Simulation summary

formula  space group  system  functional  remark  result
O on B's site beside a vacancy of N in free-standing monolayer h-BN  -  -  DFT-HSE06  the same atoms are lower as another defect; not checked against measurements  binding energy (isolated defects minus complex) for neutral defects 6.52 eV
V-for-Mo substitution in freestanding monolayer 2H-MoSe2  -  -  rev-vdW-DF2  not checked against measurements  formation energy in the neutral charge state with bulk bcc V and bcc Mo as references 0.20 eV
CH4 on Si(100)-(2×1) where every dimer carries one OH on one atom and one H on the other, the OH always on the same side of the row  -  non-dissociative adsorption, θ = 0.85 nm⁻²  RPA+rSE@PBEsol//r2SCAN+rVV10  not checked against measurements  adsorption energy (negative if bound) -0.13 eV
ruthenium thermal ALD on the Ru(0001) surface by alternating Ru(PF3)5 and HCOOH pulses  -  doses: 10 Pa for 2 s then 100 Pa for 10 s, with 5 s purges  a mean-field microkinetic model on optB88-vdW//rev-vdW-DF2 (worse than guessing on published processes)  this model missed its lab check; no growth of Ru; that may be false, as this functional puts deposition too far uphill  net growth per cycle of ruthenium at a deposition temperature of 200 °C 0.00 atoms/nm²; net growth per cycle of ruthenium at a deposition temperature of 300 °C 0.00 atoms/nm²; net growth per cycle of ruthenium at a deposition temperature of 400 °C 0.00 atoms/nm²
InGaZnO4 (amorphous, quench rate = 270 K/ps)  -  O atom (bonded to 2 In and 1 Zn; 2.65 Å from the defect) at an O vacancy (charge 0; the missing O was bonded to 1 In, 1 Ga and 2 Zn; nearest metals Ga at 1.7 Å, In at 1.8 Å, Zn at 2.5 Å, Zn at 2.6 Å and Ga at 3.4 Å)  DFT-r2SCAN  such values missed their lab check; a learned potential made the glass; the sign means little, as η is near 1  ¹⁷O NMR quadrupolar coupling parameter C_Q 5.41 MHz; electric field gradient asymmetry parameter 0.91
gaseous tetrachlorooxomolybdenum (MoOCl4)  -  Cl atom (bonded to Mo; one of 4 alike), isolated molecule  r2SCAN on r2SCAN+rVV10 geometries  -  Q_Bader of Cl (ground state) -0.42 e; final-state Bader charge of Cl, including the core-hole charge 0.13 e
amorphous In-Ga-Zn oxide (In:Ga:Zn = 1:1:2)  -  O atom (bonded to 2 In and 2 Zn; 3.24 Å from the defect) at an O vacancy (charge +2; the missing O was bonded to 2 In and 2 Zn; nearest metals In at 2.0 Å, Zn at 2.4 Å, In at 2.5 Å, Zn at 3.2 Å and Zn at 3.3 Å)  LAK on r2SCAN geometries  such values missed their lab check; a learned potential made the glass; includes a lasting rearrangement of the glass; the sign means little, as η is near 1  ¹⁷O NMR quadrupolar coupling parameter C_Q -1.55 MHz
gaseous B(CH2SiMe3)Cl2⁻  -  doublet, anion of: dichloro(trimethylsilylmethyl)borane  ωB97X-D3(BJ)  the ion is at best metastable  B Hirshfeld charge -0.12 e; Hirshfeld charge on the trimethylsilylmethyl ligand -0.37 e; Hirshfeld charge per Cl atom -0.27 e; Hirshfeld spin on B 0.65; Hirshfeld spin population on the trimethylsilylmethyl ligand 0.13; Hirshfeld N_α − N_β for each Cl atom 0.11
SiO2(101) (α-cristobalite, 4.9 single silanols/nm²)  -  band of the rock of CH2 bonded to C and Si (the lower in wavenumber of 2 such; one mode per cell) at the reacting site after the step O-H* + Si(nPr)(OMe)3 → O-Si(nPr)(OMe)2* + MeOH, 1.6 nm² surface cell  r2SCAN+rVV10  not checked against measurements; the product may have lower forms  surface-normal component of the infrared intensity per cell 0.3 km/mol
a-InZnO (In:Zn = 1:2)  -  O atom (bonded to 3 In and 1 Zn; 3.20 Å from the defect) at an O vacancy holding one H (charge +1; as H on metal; the missing O was bonded to 3 In and 1 Zn; nearest metals Zn at 2.1 Å, In at 2.1 Å, In at 2.6 Å, In at 3.1 Å and In at 3.2 Å)  DFT-r2SCAN  not checked against measurements; a learned potential made the glass; without the cell's charged background, about 0.2 eV higher per unit of positive charge; with the core hole its sign may differ  initial-state O 1s binding energy relative to the average for oxygen in the defect-free film 0.47 eV; initial-state O 1s core-level binding energy shift relative to the same atom in the defect-free structure 0.18 eV
copper (Cu)  Fm-3m, #225  atomic Cl_ads on the (100) face, (9 -1 1) vicinal without reconstruction, 11.4 Å wide terraces separated by steps running along [011], Cl–Cl spacing 7.6 Å parallel to the steps  r2SCAN+rVV10 on rescaled PBEsol geometries  not checked against measurements  E_terrace − E_step (total energies at the most stable site of each kind, positive if the step is preferred) 0.11 eV; ΔE_step per unit step length (Cl, terrace → step) -15 meV/Å; log₁₀(θ_step/θ_terrace) for the most favorable step and terrace sites in the dilute Boltzmann limit at 25 °C 1.9; log₁₀(θ_step/θ_terrace) for the most favorable step and terrace sites in the dilute Boltzmann limit at 200 °C 1.2; log₁₀(θ_step/θ_terrace) for the most favorable step and terrace sites in the dilute Boltzmann limit at 400 °C 0.8
gaseous BiS⁻  -  triplet, anion of: bismuth monosulfide  PBE0-D3(BJ)//ωB97X-D3(BJ)  the singlet is spin-contaminated, so the true gap is probably about twice this  relative electronic energy of the singlet (triplet = 0) 0.21 eV
gas-phase reaction Hf(OMe)3(OEt) → HfH(OMe)3 + MeCHO  -  -  PBE0-D3(BJ)  not checked against measurements  ΔH(298 K) of reaction 226.1 kJ/mol; reaction entropy ΔS_r (298 K, 1 bar) 157 J/(mol K)
a-Ta2O5 with an OH site density of 4.7 sites/nm²  -  reaction [C5H7O2]* + Hf(NMe2)4 → NMe2* + [C5H7O2]Hf(NMe2)3* (Hf(NMe2)4 = tetrakis(dimethylamido)hafnium) at a full inhibitor layer of acetylacetone (enol) (bound by Hacac + OH* → C5H7O2* + H2O; 3.1 per nm²), surface cell area 1.27 nm²  r2SCAN+rVV10  not checked against measurements; a product has no bond to the surface, and might desorb; one patch of a glass that a learned potential made; other bonds change too; the slab has a lower form  reaction energy with the products still adsorbed, referenced to the separated reactants -0.93 eV
CCCC(ads) on Si-terminated MoSi2(112), tetragonal phase  -  -  r2SCAN+rVV10//rev-vdW-DF2  the same calculation in rev-vdW-DF2 missed its lab check  formation energy ΔE_f with respect to gaseous CH4 and H2 7.87 eV
gas-phase dissociative electron attachment e⁻ + AlMe2(dmp) → AlMe2 + dmp⁻  -  dmp: 3-dimethylaminopropyl  PBE0-D3(BJ)//ωB97X-D3(BJ)  not checked against measurements  thermodynamic threshold (T = 0 K) 4.30 eV
Ru atom inserted into amorphous Ni55W45  -  largest-void insertion with ionic relaxation, mean of the per-site values  PBEsol on r2SCAN geometries  the same calculation in r2SCAN missed its lab check; a learned potential made the glass; single hops understate the barrier to diffusion  minimum single-hop barrier 2.46 eV
amorphous In-Ga oxide (In:Ga = 3:1)  -  O atom (bonded to 2 In and 1 Ga; 3.08 Å from the defect) at an O vacancy holding two H (charge +2; as one H on metal and a hydroxyl; the missing O was bonded to 1 In and 2 Ga; nearest metals In at 1.8 Å, Ga at 1.8 Å, Ga at 2.7 Å, Ga at 2.9 Å and Ga at 3.5 Å)  HSE06 on r2SCAN geometries  such values missed their lab check; a learned potential made the glass  ¹⁷O NMR quadrupolar coupling parameter C_Q -2.97 MHz
hydrogenated amorphous silicon carbon nitride (SiCN:H) with 39 at.% H (model composition Si36N22C28H54)  -  reaction Si-CH3 + CH3OH → Si-OCH3 + CH4 of one molecule with one Si-CH3 bond, attack at Si bearing 1 H, 2 N and 1 C, on one 1.86 Å bond picked for its low-lying product, the leaving C linked to 3 H and 1 Si at 105°, 107° and 120° to the bond  PBE0-D3(BJ) on r2SCAN+rVV10 geometries  the same calculation in r2SCAN+rVV10 missed its lab check on reaction energies; the glass is a bond-switching model  reaction energy ΔE (from the isolated molecule and bare glass, byproduct released as gas, negative if favorable) -1.43 eV
a-GaZnO (Ga:Zn = 5:1)  -  O atom (bonded to 3 Ga at 1.86 to 1.93 Å) (the highest in coupling of 3 such), defect-free, melt-quenched sample 1  HSE06 on r2SCAN geometries  such values missed their lab check; a learned potential made the glass  ¹⁷O NMR quadrupolar coupling parameter C_Q 6.85 MHz
2×1-reconstructed Ge(100) with both atoms of each dimer terminated by one H apiece  -  reaction SnCl4 → SnCl3* + Cl*, lateral cell area 1.28 nm², under 10 Pa of gas  transition-state theory on r2SCAN+rVV10  this method missed its lab check on sticking probabilities; a lower path may exist; with estimated vibrations  base-10 logarithm of the Arrhenius A factor for reaction from the adsorbed precursor state in s⁻¹ at 250 °C 12.3; log10 of the forward rate constant from the adsorbed state (s⁻¹) at 250 °C -2.0
the gas-phase dissociation InEtCl⁻ → InEt⁻ + Cl  -  -  ωB97M-V//ωB97X-D3(BJ)  not checked against measurements  dissociation energy at 0 K 4.78 eV
SiO2/relaxed Si0.5Ge0.5(001)  -  Ge atom (bonded to 2 Si at 2.36 to 2.43 Å and 1 Ge at 2.41 Å; 0.0 Å from the defect's centre; 1.7 Å into the Si0.5Ge0.5 from the interface) at a Ge dangling bond (backed by two Si and one Ge) (charge +1; 1.7 Å into the Si0.5Ge0.5 from the interface) in a stack  DFT-HSE06  one small model of the interface; the alloy is an ordered stand-in  IAO partial charge on Ge in the ground state 0.20 e
gas-phase dissociative electron attachment e⁻ + ZnH(SMe) → Zn(SMe)⁻ + H  -  -  PBE0-D3(BJ)//ωB97X-D3(BJ)  not checked against measurements  thermodynamic threshold (T = 0 K) 1.58 eV
N2H4 adsorbed on chlorinated rutile TiO2(110) with 2.6 terminal and 2.6 bridging Cl per nm²  -  non-dissociative adsorption, θ = 0.87 nm⁻²  ωB97M-V//r2SCAN+rVV10  not checked against measurements; depends on the slab's thickness  adsorption energy (negative if bound) -2.29 eV
Al(CH3)2F_ads on rhodium (211)  -  -  optB88-vdW//rev-vdW-DF2  the same calculation in rev-vdW-DF2 missed its lab check; some starts fell apart, so it may be short-lived  adsorption energy E_ads (negative = bound) -2.28 eV; E_f (vs. Al(s), CH4(g), HF(g), H2(g)) -2.62 eV
SrSn  Cmcm, #63  r2SCAN-optimized geometry with lattice parameters c < a < b  HSE06 + Boltzmann transport with a constant relaxation time  the same calculation in r2SCAN missed its lab check on Hall coefficients for a constant mean free path; the mean Hall coefficient's sign depends on the scattering that is assumed; so anisotropic that a polycrystal's value can lie far from the mean  ordinary R_H at 295 K (H ∥ a, low-field limit, negative if electron-like) -9.57 ×10⁻¹⁰ m³/C; ordinary low-field Hall coefficient R_H for B ∥ b at 295 K (negative for electrons) 15.9 ×10⁻¹⁰ m³/C; low-field ordinary R_H (295 K, H ∥ c) 2.92 ×10⁻¹⁰ m³/C; low-field ordinary Hall constant at 295 K, averaged over field directions (positive if hole-like) 3.07 ×10⁻¹⁰ m³/C
gas-phase reaction Ta(nPr)F4 → TaHF4 + propene  -  -  transition-state theory on CCSD(T)//PBE0-D3(BJ)  not checked against measurements; the saddle lies below the separated products  decadic logarithm of k∞ in s⁻¹ at a temperature of 200 °C -1.7; decadic logarithm of k∞ in s⁻¹ at a temperature of 300 °C 0.8; decadic logarithm of k∞ in s⁻¹ at a temperature of 400 °C 2.6
BaPt  P63/mmc, #194  after r2SCAN structural relaxation  LAK  -  Fermi velocity averaged over the Fermi surface 5.76 ×10⁵ m/s
SnO2:H (P42/mnm, 2.08% of the O sublattice, [H] = 1.1×10²¹ cm⁻³)  -  periodically doped with neutral impurities, r2SCAN cell parameters from before doping, excluding SOC  DFT-r2SCAN  not checked against measurements  carrier group velocity at the Fermi surface divided by that of the pristine host band, corrected for the array's zone folding 0.73; Bloch character of the unfolded band at the Fermi energy 73 %; site-projected band weight on H (Fermi surface) 0.7 %; projected weight of the undoped band on the atom to be replaced, at the Fermi surface 1.0 %
Y,Ge-codoped polar orthorhombic (Pca2_1) Hf0.5Zr0.5O2 with Y on 6.25% and Ge on 3.12% of the cation sites and compensating vacancies on 1.56% of the O sites  -  σ = 0, Zr15Hf14Y2GeO63 SQS (one configuration), lowest path found for P reversal of 32 f.u., no constraint on the path  DFT (LDA)  not checked against measurements  ferroelectric switching barrier 31.5 meV per formula unit
clean tungsten (110) surface  -  inhibitor layer of HCOOH (bound by HCOOH → CHO2* + ½ H2), surface cell area 1.48 nm²  rev-vdW-DF2//r2SCAN+rVV10  r2SCAN+rVV10 missed its lab check on layers' densities and losses; its electronic state is in doubt; the full layer is bonded otherwise than a lone molecule  areal density at saturation (limit: no sites left, or further molecules bound more than 1.8 eV less strongly than the first) 7.4 molecules per nm²